Simulation summary

Calculations on Rb4Y3UTe8 (R-3m) with r²SCAN+rVV10 yield an electrons per atom (filled shells, Te 5s) of 1.7, a band centre from the valence band top (filled shells, Te 5s) of -11.19 eV, an electrons per atom (filled shells, Te 5p) of 4.8 and a band centre from the valence band top (filled shells, Te 5p) of -2.82 eV. With r²SCAN+rVV10, we obtain for monoclinic AgCsHfS₃ (P2₁/m) an electrons per atom (filled shells, Cs 5p) of 6.0, a band centre from the valence band top (filled shells, Cs 5p) of -8.48 eV, an electrons per atom (filled shells, Ag 4d) of 9.7, a band centre from the valence band top (filled shells, Ag 4d) of -4.06 eV, an electrons per atom (filled shells, Hf 5d) of 2.6 and an electrons per atom (filled shells, S 3p) of 4.8. With r2SCAN, we obtain for tetragonal GeSY₂ (I4₁/amd) an electrons per atom (filled shells, Y 4d) of 2.0, an electrons per atom (filled shells, Ge 4s) of 1.4, a band centre from the Fermi level (filled shells, Ge 4s) of -7.90 eV, an electrons per atom (filled shells, Ge 4p) of 3.2, a band centre from the Fermi level (filled shells, Ge 4p) of -1.42 eV and an electrons per atom (filled shells, S 3p) of 4.7. Calculations on monoclinic Br₁₂K₄OTi₄ (C2/m) with r²SCAN+U+rVV10 yield an electrons per atom (filled shells, Br 4p) of 5.5 and a band centre from the valence band top (filled shells, Br 4p) of -3.14 eV. Calculations on monoclinic K₂Se₅Sn₂ (C2/c) with r²SCAN+rVV10 yield an electrons per atom (filled shells, K 3p) of 6.0, a band centre from the valence band top (filled shells, K 3p) of -13.20 eV, an electrons per atom (filled shells, Sn 5s) of 1.3, a band centre from the valence band top (filled shells, Sn 5s) of -7.48 eV, an electrons per atom (filled shells, Sn 5p) of 2.1 and an electrons per atom (filled shells, Se 4p) of 4.7. Calculations on alluaudite-type As₃Cu₄KO₁₂ with r²SCAN+U yield an electrons per atom (filled shells, K 3p) of 6.0, a band centre from the valence band top (filled shells, K 3p) of -10.79 eV, an electrons per atom (filled shells, Cu 3d) of 9.2, a band centre from the valence band top (filled shells, Cu 3d) of -3.10 eV, an electrons per atom (filled shells, As 4s) of 0.5 and a band centre from the valence band top (filled shells, As 4s) of -8.80 eV. Calculations on Ca2Ag3AsO6 (C2/m) with r2SCAN yield an electrons per atom (filled shells, O 2p) of 5.1 and a band centre from the valence band top (filled shells, O 2p) of -3.09 eV. Calculations on tetragonal CGa₂OSc₆ (P4/mmm) with r2SCAN yield an electrons per atom (filled shells, Sc 3d) of 1.8, a band centre from the Fermi level (filled shells, Sc 3d) of -2.27 eV, an electrons per atom (filled shells, Ga 4s) of 1.3, a band centre from the Fermi level (filled shells, Ga 4s) of -6.63 eV, an electrons per atom (filled shells, Ga 4p) of 2.9 and a band centre from the Fermi level (filled shells, Ga 4p) of -2.06 eV.